## non-crystalline In–Ga–Zn oxide with [In]:[Ga]:[Zn] = 4:2:3, O atom (bonded to 3 In and 1 Zn; 3.14 Å from the defect) at an O vacancy holding two H (charge +2; as one H on metal and a hydroxyl; the missing O was bonded to 3 In; nearest metals In at 2.0 Å, In at 2.2 Å, In at 2.2 Å, Ga at 3.0 Å and Zn at 3.1 Å)
r2SCAN results
remark: not checked against measurements; a learned potential made the glass; without the cell's charged background, about 0.2 eV higher per unit of positive charge; with the core hole its sign may differ
initial-state oxygen 1s core-electron binding energy minus its mean value in the film without defects: 0.07 eV
initial-state contribution to the O 1s binding energy shift, referenced to the same atom with no defect present: 0.23 eV

## epitaxial Ag strained to the in-plane lattice of Os(0001)
rev-vdW-DF2 results
remark: the same calculation in r2SCAN+rVV10 missed its lab check on wetting
ΔEf (ML 1) per atom vs. unstrained bulk metal, negative for wetting: -0.31 eV
formation energy per atom of monolayer 2 relative to the unstrained bulk metal: 0.01 eV
formation energy per atom of monolayer 3 relative to the unstrained bulk metal: 0.08 eV
excess surface energy of the monolayer-covered substrate over the bare substrate, bulk-metal reference: -0.77 J m⁻²
binding energy per atom of the first monolayer relative to free atoms (positive = bound): 3.08 eV
overlayer-to-subsurface energy difference per atom, E_sub − E_surf, for the first ML capped by one substrate layer: 1.67 eV